PtSi(011)/Ba2PdF6(111); r2SCAN+rVV10 with HSE06 band edges (remark: this method failed a lab check: a barrier's change between two metals on one substrate); Schottky barrier Φ_n: 1.31 eV; Schottky barrier Φ_p: 2.71 eV
Pm-3m AuZn(100) on Pa-3 MgSe2(100), fit 2; r2SCAN+rVV10 with HSE06 band edges (remark: this method failed a lab check: a barrier's change between two metals on one substrate); Schottky barrier Φ_n: 1.09 eV; Schottky barrier Φ_p: 1.58 eV
Mo(110)/BaZnOS(110), lattice match 2; r2SCAN+rVV10 with HSE06 band edges (remark: this method failed a lab check: a barrier's change between two metals on one substrate); Schottky barrier Φ_n: 1.46 eV; Schottky barrier Φ_p: 1.92 eV
monolayer ZrS2 on Ir(111); r2SCAN+rVV10 with HSE06 band edges (remark: the sheet didn't stay whole; this method failed a lab check: a barrier's change between two contacts, against spectra); Schottky barrier Φ_n: 0.756 eV; Schottky barrier Φ_p: 1.23 eV
Fm-3m Al(110) on I-42d ZnGeAs2(110); r2SCAN+rVV10 with HSE06 band edges (remark: this method failed a lab check: a barrier's change between two metals on one substrate); Schottky barrier Φ_n: 0.613 eV; Schottky barrier Φ_p: 0.408 eV
TaSi2 on AlGaSb2(110); r2SCAN with HSE06 band edges (remark: this method failed a lab check: a barrier's change between two contacts on one III–V crystal; this method failed a lab check: a barrier's change between two nitrides or other such compounds on Si or Ge); Schottky barrier Φ_n: 0.362 eV; Schottky barrier Φ_p: 0.486 eV
Pt(100)/Sc2S3(111); r2SCAN+rVV10 with HSE06 band edges (remark: this method failed a lab check: a barrier's change between two metals on one substrate); Schottky barrier Φ_n: 0.489 eV; Schottky barrier Φ_p: 1.44 eV
Pd(111)/HfO2(101) (tetragonal zirconia structure) interface; r2SCAN+rVV10 with HSE06 band edges; Schottky barrier Φ_n: 3.14 eV
AlB2(0001)/AlP(110); r2SCAN+rVV10 with HSE06 band edges (remark: this method failed a lab check: a barrier's change between two metals on one substrate); Schottky barrier Φ_n: 0.616 eV; Schottky barrier Φ_p: 1.65 eV
Nb(100)/triclinic HfZrO4(001) [baddeleyite (001)]; r2SCAN+rVV10 with HSE06 band edges (remark: this method failed a lab check: a barrier's change between two metals on one substrate); Schottky barrier Φ_n: 0.956 eV; Schottky barrier Φ_p: 4.41 eV
Ti3SiC2(0001)/Cu3VS4(110); r2SCAN+rVV10 with HSE06 band edges (remark: this method failed a lab check: a barrier's change between two metals on one substrate); Schottky barrier Φ_n: 0.474 eV; Schottky barrier Φ_p: 1.53 eV
Au(001)/BaO(110) (rock salt type) interface; r2SCAN+rVV10 with HSE06 band edges; Schottky barrier Φ_n: 1.61 eV
PdCoO2 on InP(110); r2SCAN with HSE06 band edges (remark: this method failed a lab check: a barrier's change between two contacts on one III–V crystal; this method failed a lab check: a barrier's change between two nitrides or other such compounds on Si or Ge); Schottky barrier Φ_n: 0.536 eV; Schottky barrier Φ_p: 0.800 eV
NbAs(103)/Sr2Ge(001); r2SCAN+rVV10 with HSE06 band edges (remark: this method failed a lab check: a barrier's change between two metals on one substrate); Schottky barrier Φ_n: 0.495 eV; Schottky barrier Φ_p: 0.288 eV
Rh2Ge on InAlP2(110); r2SCAN with HSE06 band edges (remark: this method failed a lab check: a barrier's change between two contacts on one III–V crystal; this method failed a lab check: a barrier's change between two nitrides or other such compounds on Si or Ge); Schottky barrier Φ_n: 1.19 eV; Schottky barrier Φ_p: 1.04 eV
amorphous Tm0.7Ta0.3O1.8 on GaN; r2SCAN with hybrid band edges (remark: a learned potential made the glass; this method failed a lab check: barrier for electrons; 4f levels left out); conduction-band offset ΔE_c (Tm0.7Ta0.3O1.8 relative to GaN): 1.75 eV
Al(110)/LuTaO4(010); r2SCAN+rVV10 with HSE06 band edges (remark: this method failed a lab check: a barrier's change between two metals on one substrate); Schottky barrier Φ_n: 0.474 eV; Schottky barrier Φ_p: 5.23 eV
MgAg(100)/BaSi2O5(100), lattice match 2; r2SCAN+rVV10 with HSE06 band edges (remark: this method failed a lab check: a barrier's change between two metals on one substrate); Schottky barrier Φ_n: 2.76 eV; Schottky barrier Φ_p: 3.92 eV
Ti0.6Ga0.4O1.8 on top of GaN; r2SCAN with hybrid band edges (remark: a learned potential made the glass; this method failed a lab check: barrier for electrons); conduction-band offset ΔE_c (Ti0.6Ga0.4O1.8 relative to GaN): 1.04 eV
NdMg2(100)/KCl(100); r2SCAN+rVV10 with HSE06 band edges (remark: this method failed a lab check: a barrier's change between two metals on one substrate; 4f levels left out); Schottky barrier Φ_n: 1.68 eV; Schottky barrier Φ_p: 4.91 eV
Rh/AlGaSb2(110) interface; r2SCAN with HSE06 band edges (remark: this method failed a lab check: a barrier's change between two contacts on one III–V crystal; this method failed a lab check: a barrier's change between two nitrides or other such compounds on Si or Ge); Schottky barrier Φ_n: 0.465 eV; Schottky barrier Φ_p: 0.383 eV
K/InAlAs2(110) interface; r2SCAN with HSE06 band edges (remark: this method failed a lab check: a barrier's change between two contacts on one III–V crystal; this method failed a lab check: a barrier's change between two nitrides or other such compounds on Si or Ge); Schottky barrier Φ_n: 0.242 eV; Schottky barrier Φ_p: 1.12 eV
Os(0001)/ZrO2(110) (polar orthorhombic hafnia structure) interface; r2SCAN+rVV10 with HSE06 band edges; Schottky barrier Φ_n: 2.43 eV
YP(100)/Si(100); r2SCAN+rVV10 with HSE06 band edges (remark: this method failed a lab check: a barrier's change between two metals on one substrate); Schottky barrier Φ_n: 0.443 eV; Schottky barrier Φ_p: 0.672 eV
PdCoO2/Si(110) interface; r2SCAN with HSE06 band edges (remark: this method failed a lab check: a barrier's change between two nitrides or other such compounds on Si or Ge); Schottky barrier Φ_n: -0.0458 eV; Schottky barrier Φ_p: 1.16 eV
monolayer SnS contacted by Fe(110); r2SCAN+rVV10 with HSE06 band edges (remark: the sheet didn't stay whole; this method failed a lab check: a barrier's change between two contacts, against spectra); Schottky barrier Φ_n: 1.13 eV; Schottky barrier Φ_p: 1.00 eV
Cmcm Fe3Al2Si4(001) on P63/mmc GaS(0001); r2SCAN+rVV10 with HSE06 band edges (remark: this method failed a lab check: a barrier's change between two metals on one substrate); Schottky barrier Φ_n: 0.443 eV; Schottky barrier Φ_p: 1.83 eV
ScAl3(110)/Ca3PN(110); r2SCAN+rVV10 with HSE06 band edges (remark: this method failed a lab check: a barrier's change between two metals on one substrate); Schottky barrier Φ_n: 0.534 eV; Schottky barrier Φ_p: 1.08 eV
TiB2(0001)/CaCd2As2(0001); r2SCAN+rVV10 with HSE06 band edges (remark: this method failed a lab check: a barrier's change between two metals on one substrate); Schottky barrier Φ_n: 0.341 eV; Schottky barrier Φ_p: 0.564 eV
PrH2(111)/MgBr2(0001), lattice match 2; r2SCAN+rVV10 with HSE06 band edges (remark: this method failed a lab check: a barrier's change between two metals on one substrate; 4f levels left out); Schottky barrier Φ_n: 0.153 eV; Schottky barrier Φ_p: 5.31 eV
P6/mmm LaGa2(0001) on Pmn21 Cu2HgSiS4(010); r2SCAN+rVV10 with HSE06 band edges (remark: this method failed a lab check: a barrier's change between two metals on one substrate); Schottky barrier Φ_n: 0.686 eV; Schottky barrier Φ_p: 0.954 eV
monolayer PtTe2 on Au(110); r2SCAN+rVV10 with HSE06 band edges (remark: this method failed a lab check: a barrier's change between two contacts, against spectra); Schottky barrier Φ_n: 0.733 eV; Schottky barrier Φ_p: -0.0815 eV